Simulation summary

[scalar-relativistic ωB97M-V] single gas-phase pair of neutral Sc and I atoms, head-on impact, CM-frame energies, lowest electronic state obtained (remark: not checked against measurements): distance of closest approach (at 1 eV) = 1.999 Å, distance of closest approach (at 3 eV) = 1.912 Å, distance of closest approach (at 10 eV) = 1.729 Å, distance of closest approach (at 30 eV) = 1.483 Å, distance of closest approach (at 100 eV) = 1.160 Å, distance of closest approach (at 300 eV) = 0.872 Å
[scalar-relativistic r²SCAN] single gas-phase pair of neutral P and Sr atoms, lowest-lying electronic state obtained: energy of the next electron configuration found above the lowest (0.25 Å apart) = 0.01 eV, energy of the next electron configuration found above the lowest (0.3 Å apart) = 0.47 eV, energy of the next electron configuration found above the lowest (0.6 Å apart) = 0.07 eV, energy of the next electron configuration found above the lowest (0.7 Å apart) = 0.96 eV, energy of the next electron configuration found above the lowest (0.8 Å apart) = 0.03 eV, energy of the next electron configuration found above the lowest (1.1 Å apart) = 0.15 eV
[r²SCAN+rVV10] polar o-HfO₂ with 3.12% of the cations replaced by Ca and 1.56% of the O sites left vacant as compensation, in-plane lattice fixed to the polar phase's (111) plane at -2% biaxial strain, most stable orientation of this phase, one Hf₃₁CaO₆₃ special quasirandom structure: effective coordination number of Ca = 5.9, mean bond length of Ca = 2.275 Å, effective coordination number of Hf = 6.7, mean bond length of Hf = 2.115 Å, effective coordination number of O = 3.4, mean bond length of O = 2.116 Å
[PW6B95-D3(BJ)//ωB97X-D3(BJ)] intermediate of the gas-phase ligand exchange Cu(iPr-amd) + Al(CH3)2Cl → CuCl + Al(iPr-amd)(CH3)2, singlet, with both the old and the new bonds; iPr-amd: N,N'-diisopropylacetamidinate (remark: not checked against measurements): enthalpy at 298 K relative to the separated reactants = -247.5 kJ/mol
[rev-vdW-DF2] Si(111) with a full monolayer of H in on-top sites, band of the C-H stretch of CH2 bonded to C and N (the lower in wavenumber of 2 such; 3 modes per cell) at the reacting site after the step Si-H* + Hf(NEtMe)4 → Si-Hf(NEtMe)3* + HNEtMe, lateral cell size 1.2 nm² (remark: the product may have lower forms): mean length of the stretching bonds = 1.111 Å
[PBE0-D3(BJ)/SMD//B3LYP-D4] aqueous cleavage of the Ge-Ge bond of GeH2(GeH3)-GeH3 (a cluster model of germanium) by HF with acetic acid, extra explicit H2O: 3, etchant: 1 mol/L, preassociated, pathway: direct, no adduct (remark: this method missed its lab check; ωB97M-V's barriers for Ge and SiGe are far above those from measured etch rates): Gibbs energy barrier at 25 °C (largest rise from the reactants or any minimum reached first) = 160.1 kJ/mol, log10 of the Eyring rate per bond in s⁻¹ (25 °C, 1 mol/L of preassociated etchant) = -15.2
[DD-r²SCAN] monoclinic HfO₂ (P2₁/c, monoclinic), Ru at the Hf position, ground-state structure at each charge state q (remark: the supercell may bias an open shell's anisotropy; not checked against measurements): lowest principal value of the elastic dipole (positive if it expands the crystal) (charge 0) = -10.4 eV, middle principal value of the elastic dipole (positive if it expands the crystal) (charge 0) = -2.0 eV, highest principal value of the elastic dipole (positive if it expands the crystal) (charge 0) = 1.4 eV
[DFT (PBEsol)] cubic MgAgSb (F4̄3m, cubic), crystal structure from r2SCAN (remark: without dispersion, so weakly bound layers or chains may lie too far apart): product ρλ of resistivity and mean free path (constant mean free path) = 36.7 ×10⁻¹⁶ Ω m²
[ωB97M-V//PBE0-D3(BJ)] gas-phase reaction SiH2Cl2 → SiHCl + HCl: reaction enthalpy at 298 K = 273.1 kJ/mol, Gibbs energy of reaction at 298 K and 1 bar = 228 kJ/mol, Gibbs energy of reaction at 500 K and 1 bar = 197 kJ/mol, Gibbs energy of reaction at 700 K and 1 bar = 167 kJ/mol
[ωB97M-V//ωB97X-D3(BJ)] gaseous PdO, name: palladium monoxide: O 2p share of the orbital emptied by vertical ionization = 76 %, Pd 4d share of the orbital emptied by vertical ionization = 22 %, root-mean-square radius of the orbital emptied by vertical ionization = 1.3 Å
[HSE06 ΔSCF on r²SCAN+rVV10 geometries] gaseous N,N'-di-tert-butylacetamidine (HtBu-amd), C atom (bonded to N and 3 C; C-N 1.47 Å, C-C 1.53 Å), in the isolated-molecule limit: core-level C 1s binding energy (from the vacuum level, calibrated to one measured line) = 291.50 eV, core-level C 1s binding-energy shift (relative to C bonded to 4 H in gaseous CH4) = 0.66 eV
[optB88-vdW//rev-vdW-DF2] the reaction WO2I2* → WOI2* + O* on W(110) (remark: the same calculation in rev-vdW-DF2 missed its lab check): activation barrier from the adsorbed reactant = 0.65 eV, energy of the transition state relative to the gas-phase reactant = -4.63 eV
[PBE0-D3(BJ)//ωB97X-D3(BJ)] gaseous RuF2(NH2), name: amidodifluororuthenium (remark: not checked against measurements): anion vertical detachment energy = 2.03 eV
[CCSD(T)//ωB97X-D3(BJ)] ionizing electron–HfCl₂(NH₂)₂ collision in the gas phase that yields the HfCl₂(NH₂) cation, a neutral NH₂ fragment and 2 free electrons (remark: not checked against measurements): thermochemical threshold energy at 0 K = 11.71 eV
[LAK ΔSCF on r²SCAN geometries] amorphous oxide with a metal composition of In:Ga:Zn = 5:1:3, nearest metal to an H on metal at interstitial H (charge -1) (remark: not checked against measurements; a learned potential made the glass; some sites include a lasting rearrangement of the glass; most sites probably have a lower form): scatter (1σ) of the core-level In 3d binding-energy shift (over 9 sites where that is In) = 0.20 eV, scatter (1σ) of the core-level Zn 2p binding-energy shift (over 7 sites where that is Zn) = 0.15 eV
[ωB97M-V//ωB97X-D3(BJ)] vapor-phase elimination of atomic I from CrI₃ to give CrI₂ (remark: not checked against measurements; includes a large, rough spin-orbit shift): bond dissociation energy at 0 K = 1.28 eV
[r²SCAN+rVV10] polar orthorhombic (Pca21) Hf0.5Zr0.5O2 with Gd on 12.5% of the cation sites and Nb on 12.5% of the cation sites, stress-free, one quasi-random Hf12Zr12Gd4Nb4O64 cell (remark: not checked against measurements): mean optical permittivity = 5.03
[r²SCAN+rVV10//rev-vdW-DF2] the reaction HCN* → CN* + H* on Al-terminated RuAl(100) (remark: the same calculation in rev-vdW-DF2 missed its lab check; the saddle has no imaginary mode on a rigid slab): activation barrier from the adsorbed reactant = 1.22 eV, energy of the transition state relative to the gas-phase reactant = -0.42 eV
[r²SCAN+rVV10] silanol-terminated SiO₂ (α-cristobalite, (101) face) with 4.9 single ≡Si–OH sites per nm², In atom (in C2H6In; bonded to 2 C, and to 2 O of the surface) of the adsorbed product of the step O-H* + InMe3 → O-InMe2* + CH4, 0.61 nm⁻² coverage (remark: the product may have lower forms): bond length In-C = 2.14 Å, shortest bond length In-O (to the surface) = 2.12 Å, longest bond length In-O (to the surface) = 2.41 Å, height above the adsorbate-free surface's top heavy atom = 1.2 Å
[harmonic transition-state theory on RPBE//rev-vdW-DF2] reaction PH* → H* + P* on Mo/N-terminated β-Mo2N(001) (remark: the saddle is mainly another motion than the bond's breaking): log10 of the backward rate constant in s⁻¹ (300 °C, per site at unit coverages) = 5.9
[DD-r²SCAN] diamond-cubic Ge, Ru on a lattice site, total magnetic moment 0 μB for q = 0 and 1 μB for q = -1 (remark: one charge would lose its carrier to a band; such values missed their lab check): relaxation energy (charge 0, from the geometry of charge -1) = 0.09 eV, Huang Rhys factor (charge 0, from the geometry of charge -1) = 7.4, effective phonon energy (charge 0, along the 0/-1 configuration coordinate) = 12 meV, relaxation energy (charge -1, from the geometry of charge 0) = 0.01 eV, Huang Rhys factor (charge -1, from the geometry of charge 0) = 1.3, effective phonon energy (charge -1, along the 0/-1 configuration coordinate) = 11 meV
[optB88-vdW//r²SCAN+rVV10] a-Si₃N₄ with 4.3 NH₂/nm² and 4.3 NH/nm², RuO4 adsorbed on a full inhibitor layer of benzenethiol (bound by PhSH + NH2* → C6H5S* + NH3; 3.4 per nm²), lateral cell area: 1.16 nm² (remark: not checked against measurements; one patch of a glass that a learned potential made; the slab has a lower form): molecular adsorption energy (negative if bound) = -0.43 eV
[r²SCAN+rVV10] initially clean amorphous Al₂O₃ with 2.7 O atoms per nm² each replaced by 2 F, lateral cell area of 1.11 nm² (remark: a rebuilt layer, which a real surface needn't reach; one patch of a glass that a learned potential made; the slab may be too thin): highest occupied level of the slab's upper half (relative to vacuum) = -8.63 eV, lowest unoccupied level of the slab's upper half (relative to vacuum) = -3.98 eV
[transition-state theory on optB88-vdW//r²SCAN+rVV10] clean ruthenium (0001) surface, HfCl4 adsorbed on a full inhibitor layer of hexafluoroacetylacetone (enol) (bound by Hhfac → C5HO2F6* + ½ H2; 2.5 per nm²), lateral cell area: 1.57 nm² (remark: not checked against measurements; with estimated vibrations): log10 of the rate constant of molecular desorption in s⁻¹ (150 °C) = 12.0, log10 of the rate constant of molecular desorption in s⁻¹ (250 °C) = 12.9
[DFT (r2SCAN)] hexagonal LiIr (P6̄m2, hexagonal) (remark: not checked against measurements): electron-phonon coupling constant λ = 0.363, transport electron-phonon coupling constant λ_tr (along a) = 0.558, transport electron-phonon coupling constant λ_tr (along c) = 0.441, logarithmic average phonon energy ω_log = 14.2 meV
[PBE0-D3(BJ)/SMD//B3LYP-D4 with 12 explicit outer waters] aqueous equilibrium [MoO3(OH)]⁻ + C6H6O2 ⇌ [MoO2(C6H4O2)(OH)(H2O)]⁻, ligand, in any protonation state: catecholate (remark: not checked against measurements, and ωB97M-V/SMD's mean absolute error on binding constants is 1.8 log units): log10 of the equilibrium constant at 25 °C = -2.0
[DD-RSH-CAM] cubic In₃AlAs₄ (P4̄3m, cubic), Ru at the In position, ordered alloy (remark: a lower state may be missing): zero phonon line (hole capture at charge 0) = 0.54 eV, relaxation energy (hole capture at charge 0) = 0.25 eV, mean phonon energy (hole capture at charge 0) = 23 meV, lower bound on the Huang Rhys factor (hole capture at charge 0) = 10.8, classical barrier to nonradiative capture (hole capture at charge 0) = 0.08 eV, emission peak if radiative (hole capture at charge 0) = 0.29 eV
[r²SCAN+rVV10] wz-CoO(0001) with 5.7 bridging OH nm⁻², as a model of the native oxide on cobalt, MoOF4 adsorbed, lateral cell area: 1.40 nm² (remark: includes a rearrangement of the surface): shortest distance from the molecule's Mo to the surface's O = 1.78 Å, shortest distance from the molecule's O to the surface's Co = 1.92 Å, shortest distance from the molecule's F to the surface's Co = 1.94 Å, elongation of the molecule's most stretched Mo-F bond on adsorption = 12 %, net Bader charge of the adsorbed molecule = -0.69 e
[RPBE//rev-vdW-DF2] SiI₂(a) → SiI(a) + I(a) on the Si-terminated (101̄2) face of NbSi₂ (remark: not checked against measurements; the surface itself rearranges; a pose with a barely broken bond is lower): reaction energy (each species adsorbed separately) = -0.94 eV
[HSE06 on r²SCAN geometries] a-InGaZnO₄, O atom (bonded to 2 In and 1 Ga; 3.93 Å from the defect) at an O vacancy (charge +2; the missing O was bonded to 1 Ga and 2 Zn; nearest metals Zn at 1.9 Å, Ga at 2.1 Å, Zn at 2.6 Å, Zn at 2.8 Å and Zn at 3.3 Å) (remark: such values missed their lab check; a learned potential made the glass): quadrupole coupling C_Q of ¹⁷O = 5.67 MHz
[hybrid DFT (HSE06)] wurtzite GaN (P6₃mc, hexagonal), N vacancy paired with the H interstitial, total magnetic moment 0 μB for q = +2 and 1 μB for q = +1 (remark: one charge is never the lowest (negative U); one vibration describes it poorly; such barriers missed their lab check, and real ones can be far lower): classical capture barrier from the configuration-coordinate curves (hole capture at charge +1) = 0.66 eV
[r²SCAN with semicore states] amorphous oxide with a metal composition of In:Ga:Zn = 2:2:1, O atom (bonded to 1 In, 1 Ga and 2 Zn at 1.96 to 2.11 Å), non-defective cell, melt-quench realization 7 (remark: such values missed their lab check; a learned potential made the glass): quadrupole coupling C_Q of ¹⁷O = -1.58 MHz